Calculated properties

compound; symmetry; case; theory; remark; result
Bi3InS6; No. 11; (010) surface, 8.0 Å thick; MACE-MPA-0+D3(BJ) (machine-learned potential); -; surface energy 0.49 J/m2
magnesium molybdate (MgMoO4); No. 15; sheet, 2 ML; rVV10; -; cleavage energy 0.45 J/m2
TiAl3N4; No. 139; -; r2SCAN; -; density of states within about 0.4 eV of the Fermi level 0.271 states/eV per atom
ordered W0.5Mo0.5S0.25Te1.75; No. 1; bismuth on the tellurium site (site 6 of 7), 1/14 substitution; r²SCAN+rVV10; doubtful: the moment doesn't fit the electron count, so bands are partly filled on this k-mesh; "net spin moment of the cell 0.559 μB; largest spin moment on one atom 0.118 μB"
K3Ag5F8; Amm2; -; HSE06; -; computed band gap 2.80 eV
ordered Sb2Se0.5Te2.5; No. 44; (100) surface, 8.7 Å thick; PET-OMAD-S (machine-learned potential); -; surface energy 0.25 J/m2
Ac2NOCl; No. 156; iodine on the chlorine site, 1/9 substitution; PBEsol; -; substitution energy 1.32 eV
SrPd6Si4; P-6m2; neutral O interstitial, 33-atom cell, from the pure elements; PBEsol; -; formation energy -1.89 eV
Ti5AlPb2; No. 140; (101) surface, 11.6 Å thick; HISS; doubtful: it includes the strain energy of another functional's geometry; surface energy 1.65 J/m2
CuAuSn; No. 139; (100) surface, 4.1 Å thick; r2SCAN; -; work function 4.31 eV
ScZnSn; No. 62; neutral vacant zinc site, 24-atom supercell; LDA; -; density of states within about 0.4 eV of the Fermi level 0.545 states/eV per atom
RhCu4Al5; -; (110) film, thickness ≈ 9 Å, indexed as {310} in the underlying cubic cell; r2SCAN; -; density of states within about 0.2 eV of the Fermi level 0.321 states/eV per atom
Ti2BN; No. 63; (100) surface, 6.2 Å thick; HSE06; -; computed band gap 0.00 eV
Zr2FeIn; -; (110) film, thickness t ≈ 9 Å (ordered-cell indices); r2SCAN; doubtful; work function 4.04 eV
WMoSe2Te2; P-3m1; As substituting for Te (site 2 of 2), 1 in 16; rVV10; -; substitution energy 0.53 eV
ordered GaP0.5Sb0.5; No. 8; (010) surface, 10.2 Å thick; HSE06; -; ionization energy 5.27 eV
Cs2OsCl6; Fm-3m; -; TASK; -; "density of states within about 0.2 eV of the Fermi level 0.824 states/eV per atom; spin polarisation near the Fermi level -100 %; largest spin moment on one atom 1.635 μB"
YNiAu; P21/c; In substituting for Au, 1 in 8; SOGGA; -; density of states within about 0.4 eV of the Fermi level 0.692 states/eV per atom
quadruple perovskite EuCu3Mn4O12; -; gallium on the manganese site, 1/8 substitution; PBEsol; not the ground state; "density of states within about 0.4 eV of the Fermi level 0.491 states/eV per atom; spin polarisation near the Fermi level 67.20 %; net spin moment of the cell 27.71 μB; largest spin moment on one atom 6.236 μB"
Fe2Pt3; No. 43; (010) surface, 12.9 Å thick; SevenNet-l3i5 (machine-learned potential); doubtful: the cells may differ in a second way, such as a distortion that only some of them made, so their differences needn't come from the stated change; surface energy 1.99 J/m2
Ti2SiN; No. 194; tin on the silicon site, 1/8 substitution; PBEsol; -; substitution energy 0.94 eV
Ta2Mo3CrC6; No. 156; neutral native carbon interstitial, 48-atom supercell; r2SCAN; -; largest shift of a host atom 0.080 Å
HfTa2Rh3Zn6; No. 35; -; HSE06; -; computed band gap 0.00 eV
LiNi2IO6; No. 146; neutral antisite iodine on the lithium sublattice, 40-atom supercell; PBEsol; -; largest spin moment on one atom 1.369 μB
CaLa2Ag6; No. 191; -; vdW-DF-cx; -; computed band gap 0.00 eV
Cr4AlTe8; F-43m; neutral Te vacancy (3-fold site), 26-atom cell; rVV10; -; "density of states within about 0.4 eV of the Fermi level 0.299 states/eV per atom; spin polarisation near the Fermi level 72.81 %; net spin moment of the cell 23.98 μB; largest spin moment on one atom 3.292 μB"
Pb2HgS3; No. 12; (100) surface, 12.0 Å thick; PBEsol; -; electron affinity 3.53 eV
Pd6Au5In; No. 71; -; PET-OMat-S (machine-learned potential); -; lowest optical phonon at the zone centre (negative if imaginary) 58.11 cm⁻¹
AlP3; R-3m; (11-20) surface, 10.6 Å film; LDA; -; ionization energy 5.10 eV
Hf2NbTi2C5; No. 166; silver on the titanium site, 1/8 substitution; HSE06; doubtful: it includes the strain energy of another functional's geometry; substitution energy 8.41 eV
Li2TlBiCl6; R-3; Mg substituting for Li, 1 in 6; SOGGA; -; "net spin moment of the cell 1 μB; largest spin moment on one atom 0.424 μB"
TaWV2S8; No. 25; aluminum on the vanadium site (site 1 of 2), 1/4 substitution; rVV10; -; "density of states within about 0.4 eV of the Fermi level 0.544 states/eV per atom; spin polarisation near the Fermi level 1.17 %; largest spin moment on one atom 0.186 μB"